According to r²SCAN+rVV10, Cl2 adsorbed on bare wurtzite ZnO(10-10) (coverage 0.75 per nm², intact) (remark: at best metastable, as a reacted form is lower in r2SCAN+rVV10) has a shortest bond from adsorbate Cl to surface Zn of 2.51 Å and a largest change in Cl-Cl bond length on adsorption of 0.126 Å.

At the RPBE//r²SCAN+rVV10 level, the ligand transfer F* + TiCl4 → Cl* + TiFCl3, which hands Cl to a top Sc atom (originally bonded to 6 F) on hexacoordinate site on the (100) face of ScF3 (1.62 nm² surface cell) (remark: r2SCAN+rVV10 missed its lab check on barriers; a higher saddle may lie on the way; a lower path may exist) shows an activation barrier (from the adsorbed state) of 0.35 eV, a transition-state energy (relative to the separated reactants) of 0.40 eV and a reverse barrier (from the adsorbed products) of 0.10 eV.

At the ωB97M-V/SMD//B3LYP-D4 level, the breaking of the Ge-O bond in a cluster model of SiGe, GeH(SiH3)2-OH, by aqueous H2O2 along a pathway that preserves the latter's O-O bond (3 extra explicit H2O, [etchant] = 1 M, direct route, no adduct) (remark: this method missed its lab check) shows a gas-phase electronic part of the Gibbs energy barrier at 25 °C of 16.7 kJ/mol, a continuum solvation part of the Gibbs energy barrier at 25 °C of 23.4 kJ/mol, a zero-point part of the Gibbs energy barrier at 25 °C of -6.0 kJ/mol, a thermal enthalpy part of the Gibbs energy barrier at 25 °C of -2.5 kJ/mol and an entropic (-TΔS) part of the Gibbs energy barrier at 25 °C of 56.2 kJ/mol.

At the r²SCAN + harmonic transition-state theory level, a germanium dangling bond with two Si back-bonds and one Ge back-bond near the SiO2/Si0.25Ge0.75(001) interface, Si0.25Ge0.75 relaxed (0.9 Å into the Si0.25Ge0.75 from interface 1, total charge 0, reaction: Ge• + H2O → Ge-OH + H) (remark: one path at one site in one model; the released atom ends up bonded, not free; only H's modes are counted; no tunnelling; not checked against measurements) shows a kinetic isotope effect on the forward rate, hydrogen over deuterium (at 125 °C) of 6.8 and a kinetic isotope effect on the forward rate, hydrogen over deuterium (at 400 °C) of 3.1.

According to HSE06-D3(BJ)//r²SCAN+rVV10 with a ωB97M-V cluster correction, the reaction O-SiH2(NHtBu)* + NH3 → O-SiH(NH2)(NHtBu)* + H2 (co-reactant's ligand exchange; following O-H* + SiH2(NHtBu)2 → O-SiH2(NHtBu)* + tBuNH2; the grafted Si is bonded to one O of the surface) on α-cristobalite SiO2(101) surface with 4.9 single silanol groups/nm² (1.63 nm² supercell) (remark: r2SCAN+rVV10 missed its lab check on barriers; a higher saddle may lie on the way) has an activation barrier (from the adsorbed state) of 1.76 eV and a transition-state energy (relative to the separated reactants) of 1.07 eV.

At the r²SCAN + transition-state theory level, a substitutional chlorine impurity (Cl_O) in amorphous In-Ga-Zn-O of composition In:Ga:Zn = 2:3:1 (averaged across sites) (remark: a learned potential made the glass; not checked against measurements; a lower hop is often missed; one hop doesn't show how mobile it is) shows a log10 of the lowest-barrier hop's rate per second (charge +1, Cl moves to another place, at 100 °C) of -3.0, a log10 of the lowest-barrier hop's rate per second (charge +1, Cl moves to another place, at 250 °C) of 1.7 and a log10 of the lowest-barrier hop's rate per second (charge +1, Cl moves to another place, at 400 °C) of 4.3.

According to ωB97M-V//r²SCAN+rVV10, the ligand transfer F* + Al(C2H5)3 → C2H5* + AlF(C2H5)2, which hands C2H5 to a top La atom (originally bonded to 9 F) on LaF3(0001) (1.33 nm² surface cell) (remark: not checked against measurements) has an adsorption energy before reaction (negative if bound) of -1.70 eV, a reaction energy (from the separated reactants to the separated products) of 0.84 eV, a reaction energy (from the separated reactants to the adsorbed products, before desorption) of -0.41 eV and a desorption energy of the gaseous product of 1.25 eV.

At the HSE06 (relaxed in HSE06) + transition-state theory with r²SCAN prefactors level, interstitial H in amorphous In-Ga-Zn oxide (In:Ga:Zn = 2:1:2) (mean over sites) (remark: a learned potential made the glass; not checked against measurements; in r2SCAN it would probably ionise first at some sites) shows a log10 of the lowest-barrier hop's rate per second (charge -1, H moves among the metals, at 100 °C) of 2.3 and a log10 of the lowest-barrier hop's rate per second (charge -1, H moves among the metals, at 250 °C) of 5.4.

According to LDA on PBEsol geometries, the amorphous phase of Ir60Ta15N25 (rapidly cooled from the liquid state) (remark: its elements have begun to separate, so it may depend on the cell's size; a learned potential made the glass) has a density of states at the Fermi level of 0.67 states/(eV atom).

According to PBEsol with a finer k-mesh on r²SCAN+rVV10 geometries, a shorted capacitor of wurtzite Al0.67Sc0.33N (0001) between W(110) electrodes (8 cation planes thick, ordered alloy with zigzag chains of the rarer cation, bcc W strained to fit the film, abrupt single-domain model, with 1 N added for each outermost cation at its top interface, polarized away from the top interface) (remark: the same calculation in HSE06 missed its lab check; an electrode reconstructed) has an electron barrier (interface that the polarization points away from) of 2.00 eV, an electron barrier (interface that the polarization points toward) of 1.04 eV, a hole barrier (interface that the polarization points away from) of 0.52 eV and a hole barrier (interface that the polarization points toward) of 1.48 eV.

According to r²SCAN+rVV10, the Nb/o-Hf0.5Zr0.5O2/Nb stack in short circuit ((001)-oriented Pca2_1 film, (110)-oriented metal) (8 cation planes thick, ordered alloy, bcc Nb strained to fit the film, abrupt single-domain model, polarization counted from cubic fluorite, polarized from bottom to top, with one O moved from the film's outermost layer into the electrode at the bottom interface, one per 79 Å², neutral cell) (remark: this method missed its lab check) has an energy to move that O into the electrode of 0.96 eV.

At the r²SCAN level, calcium diffusion via vacancies in AlSc (space group Pm-3m, No. 221) (occupying the Sc lattice site, associated with a missing Sc atom) shows a Bader charge of Ca (at the transition state) of 1.17 e, a magnetic moment of Ca (at the transition state) of 0 μB, a relaxation volume (at the transition state) of 8.6 Å³, a shortest Ca-Al distance (at the transition state) of 2.95 Å and a shortest Ca-Sc distance (at the transition state) of 3.21 Å.

At the r²SCAN level, an O atom (bonded to 1 In and 3 Zn; 2.40 Å from the defect) at an O vacancy (charge +2; the missing O was bonded to 1 In and 2 Zn; nearest metals In at 2.1 Å, Zn at 2.3 Å, Zn at 2.4 Å, Zn at 3.1 Å and Zn at 3.1 Å) in In-Zn-O in the amorphous phase (In:Zn at. ratio 1:5) (remark: not checked against measurements; a learned potential made the glass; without the cell's charged background, about 0.2 eV higher per unit of positive charge; with the core hole its sign may differ) shows an initial-state O 1s binding-energy shift (relative to its element's mean in the defect-free film) of 0.41 eV and an initial-state O 1s binding-energy shift (relative to the same atom without the defect) of 0.37 eV.

According to r²SCAN on HSE06 geometries, the v_Mg-B_Mg complex in rocksalt magnesium oxide (charge 0, spin 1/2, about Cs symmetry, nucleus: Mg with 6 O at 2.03 to 2.14 Å, 2.14 Å from the atom with the most spin, mean of 2 alike, the higher in isotropic coupling's size of 2 such) (remark: HSE06, which gave the structure, may spread the hole too far; the isotropic part lacks core polarization) has an isotropic ²⁵Mg hyperfine coupling a of 2.13 MHz and an axial ²⁵Mg hyperfine coupling b (A∥ = a + 2b) of -0.13 MHz.

According to DD-PBE0 + transition-state theory with r²SCAN prefactors, H_i defect in amorphous In-Sn-Zn oxide, cation ratio In:Sn:Zn = 3:1:2 (averaged across sites) (remark: a learned potential made the glass; not checked against measurements) has a log10 of the lowest-barrier hop's rate per second (charge +1, the proton moves to another O, at 100 °C) of 5.8, a log10 of the lowest-barrier hop's rate per second (charge +1, the proton moves to another O, at 250 °C) of 7.8 and a log10 of the lowest-barrier hop's rate per second (charge +1, the proton moves to another O, at 400 °C) of 8.9.

At the r²SCAN with half a core hole level, an O atom (neighbours Ga at 1.85 Å (which has 4 O), Ga at 1.95 Å (4 O), Ga at 1.97 Å (4 O); 2.09 Å from the defect) at an O vacancy (charge +2; the missing O was bonded to 2 Ga and 1 Zn; nearest metals Ga at 1.9 Å, Zn at 2.3 Å, Ga at 2.6 Å, Zn at 3.2 Å and Zn at 3.2 Å) in amorphous oxide with a metal composition of In:Ga:Zn = 1:2:1 (smeared by 1 eV, energy axis anchored to the peak position measured for ZnO) (remark: not checked against measurements; a learned potential made the glass) shows a peak cross-section of the O K-edge absorption (1st of 4 peaks) of 1.22 Mb, a peak cross-section of the O K-edge absorption (2nd of 4 peaks) of 1.01 Mb, a peak cross-section of the O K-edge absorption (3rd of 4 peaks) of 0.80 Mb and a peak cross-section of the O K-edge absorption (4th of 4 peaks) of 0.52 Mb.

At the ωB97M-V/SMD//B3LYP-D4 level, the cleavage of the Si-O bond in the hydrogen silsesquioxane model cluster SiH(OSiH3)2-OSiH3 by aqueous HF2⁻ (extra explicit waters: 3, etchant: 1 M, mechanism: associative) (remark: this method missed its lab check) shows a Gibbs energy barrier at 25 °C (largest rise from the reactants or any minimum reached first) of 51.6 kJ/mol, a log10 of the Eyring rate per bond in s⁻¹ (25 °C, 1 mol/L of etchant) of 3.8 and a log10 of the second-order Eyring rate constant per bond in L mol⁻¹ s⁻¹ (25 °C, dilute limit) of 3.8.

At the rev-vdW-DF2 level, the reaction Sc(acac)3* → Sc(CH3C(O)CHC(CH2)O)(acac)2* + H* on Al/Sc-terminated Al3Sc(111) precovered with 2.5 CH3CH(CH2)CH3 per nm² (2.03 nm² cell, acac: acetylacetonate) (remark: this method missed its lab check on clean surfaces' barriers) shows an activation barrier from the adsorbed reactant of 1.08 eV and an energy of the transition state relative to the gas-phase reactant of -1.27 eV.

According to ωB97M-V/SMD//B3LYP-D4, the wet-etch step in which H3PO4 in water breaks the Si-O bond of the SiO2 cluster model SiF3-OSiH3 (microsolvated with 1 extra H2O, 1 mol·L⁻¹ etchant, associative (via adduct)) (remark: this method missed its lab check; the change with temperature is unreliable) has a Gibbs energy barrier at 80 °C (largest rise from the reactants or any minimum reached first) of 65.6 kJ/mol, a log10 of the Eyring rate per bond in s⁻¹ (80 °C, 1 mol/L of etchant) of 3.2, a Gibbs energy barrier at 160 °C (largest rise from the reactants or any minimum reached first) of 81.7 kJ/mol and a log10 of the Eyring rate per bond in s⁻¹ (160 °C, 1 mol/L of etchant) of 3.1.

According to r²SCAN, molybdenum interstitial in amorphous GeS2 (charge state 0, averaged over cells) (remark: a learned potential made the glass; a saddle is unconfirmed) has a Bader charge of Mo (at the transition state of migration) of 1.38 e, a net spin moment (at the transition state of migration) of 0.0 μB, a distance from Mo to its nearest atom (at the transition state of migration) of 2.15 Å and a strain energy of the glass (at the transition state of migration) of 6.38 eV.

At the r²SCAN+rVV10 level, an antiparallel bilayer of MgBr2 on SnSe2 in AbC AcB stacking (sites lettered from the bottom, anions in capitals, strained to a common lattice) (remark: not checked against measurements) shows an interlayer spacing between the facing atomic planes of 3.290 Å, an electrostatic potential step (vacuum above minus below) of 117.2 mV, an interlayer shear mode of rigid layers of 13.9 cm-1, an interlayer breathing mode of rigid layers of 28.2 cm-1 and an electron transfer from the lower layer to the upper of -3.11 ×10¹² cm⁻².

According to DD-PBE0 on HSE06 geometries, the v_In-Si_In complex in zincblende indium phosphide (charge -1, spin 1/2, about C1 symmetry, nucleus: P with 4 In at 2.56 to 2.57 Å, 4.09 Å from the atom with the most spin) has a net spin on the atom (in its Voronoi cell) of 0.044 electrons.

According to PBEsol on r²SCAN geometries, a neutral Rh vacancy in RhAl (space group Pm-3m) (remark: not checked against measurements) has a formation energy (against bulk Rh) of 1.94 eV.

According to ωB97X-D3(BJ), gaseous MoO2(NH2)(iPr-amd) (name: amido(N,N'-diisopropylacetamidinato)dioxomolybdenum) has a Mo-O distance (center to ligand) of 1.678 Å, a shortest Mo-N distance (center to ligand) of 1.953 Å, a longest Mo-N distance (center to ligand) of 2.176 Å, a smallest N-Mo-N angle of 60 degrees, a largest N-Mo-N angle of 150 degrees and a smallest N-Mo-O angle of 92 degrees.

According to CCSD(T)//ωB97X-D3(BJ), the formation of Ta(CH2)(CH3)2Cl2 and H2 from Ta(CH3)3Cl2 and a free H atom via gas-phase abstraction (remark: the same calculation in ωB97M-V missed its lab check on transition metals' reaction enthalpies) has a reaction enthalpy at 298 K of -27.3 kJ/mol.

According to HSE06 on r²SCAN+rVV10 geometries, a bilayer of GaSe-type GaInTe2 (Te-Ga-In-Te from the bottom) in AbbA CaaC stacking (site order: bottom to top, uppercase = anion) (remark: not checked against measurements) has a valence band maximum relative to the vacuum above (at 0.12 of the way from Γ to K) of -5.516 eV, a share of the valence band maximum on layer 1 from the bottom of 44 %, a share of the valence band maximum on layer 2 from the bottom of 56 %, a conduction band minimum relative to the vacuum above (at M) of -3.970 eV, a share of the conduction band minimum on layer 1 from the bottom of 54 % and a share of the conduction band minimum on layer 2 from the bottom of 46 %.

According to PBEsol + harmonic transition-state theory on rescaled r²SCAN geometries and vibrations, chlorine hopping between interstitial positions in zirconium disilicide (space group Cmcm, No. 63) (in its stable configuration Cl displaces Si and occupies its site, along [100], where diffusion is fastest) (remark: not checked against measurements; one saddle of the network is mostly a move of host atoms, with an assumed prefactor; most of the impurity would be trapped at vacancies, so a measured diffusivity would be lower; reaching this path from the most stable site may cost more) has a log10 of the diffusivity in m²/s (100 °C) of -23.0, a log10 of the diffusivity in m²/s (400 °C) of -15.9, a log10 of the diffusivity in m²/s (800 °C) of -12.6, an activation energy of diffusion (Arrhenius slope at 400 °C) of 1.18 eV and a log10 of the diffusion prefactor D0 in m²/s (400 °C) of -7.0.

At the optB88-vdW//rev-vdW-DF2 level, the surface step Al(C2H5)2Cl* → Al(C2H5)Cl* + C2H5* on aluminum/copper-terminated η2-CuAl(001), cell axes b < c < a (remark: the same calculation in rev-vdW-DF2 missed its lab check; no saddle was found on the path) shows an energy of the proposed path's top above the adsorbed reactant of 0.10 eV and an energy of the proposed path's top relative to the gas-phase reactant of -1.75 eV.

According to ωB97M-V/C-PCM//B3LYP-D4, the H2O + SiH2(OH)(SiH3) reaction yielding SiH(OH)2(SiH3) + H2 in water (undissociated solutes at 1 mol L⁻¹ in pure water, no explicit solvent molecules) (remark: checked against only a few measurements) has a Gibbs energy of reaction at 25 °C of -85.9 kJ/mol.

According to GGA-PBEsol, Mn substituting for Ni at the Σ9 (221)[1-10] symmetric tilt grain boundary in CsCl-type NiAl (one solute atom per 0.74 nm²) (remark: not checked against measurements; the cut leaves faces that lie above the crystal's plain ones) has a Rice-Wang change in the work of separation per solute atom (negative if embrittling) (solute at its most stable site on either fracture surface) of -0.08 eV.

At the r²SCAN molecular dynamics level, the recoil ejection of Co from the surface of bare Co(0001) (kick 50° from the outward normal at a random open azimuth to the Co atom, which has 9 Co-Co bonds to the surface and is outermost, 0.63 nm² cell at 0 K) (remark: this method missed its lab check on differences between elements' cohesive energies; it probably has to squeeze past another atom; a weaker kick sends it skimming sideways, and might free it in the end) shows a threshold recoil energy of 8.29 eV and a ratio of the threshold recoil energy to the frozen-atom removal energy of 1.39.

At the r²SCAN level, (111) cleavage with Ag replacing Rh atoms at the fracture plane in rhodium (space group Fm-3m, No. 225) (Ag coverage 4.0 atoms nm⁻² or 1 per 4 primitive 1×1 cells, no net cell charge, cleavage through a 2.19 Å interlayer gap, Ag on the relaxed free surface after separation) (remark: r2SCAN probably overstates the clean faces' magnetism) shows a Bader charge of Ag of 0.07 e, a shortest Ag-Rh distance of 2.717 Å and a height of Ag above the outermost host atom of 0.40 Å.